Simulation summary

Ge(110), with one H on each top Ge atom, etch step (*Ge)(*GeH)2Ge• + CF3I(g) → (*Ge)(*GeH)2GeI + CF3(g) (the dangling bond taking I from CF3I), 1.36 nm² cell by r2SCAN+rVV10 => length of the new Ge-I bond in the product 2.57 Å